Simulation summary

Q: What does r2SCAN give for Tl4Pd11CoH4 (I4/mmm, #139) (NSP calculation)?
A: The D_calc is 12.65 g/cc, the cohesive energy of the solid is 3.56 eV atom⁻¹ and the D(EF) is 0.397 per eV per atom.

Task: estimate the r2SCAN+rVV10 result for TlAsTe2 (R-3m, #166).
Answer: D_calc 7.33 g/cc, energy relative to competing phases 18 meV per atom and cohesive energy of the solid 2.73 eV atom⁻¹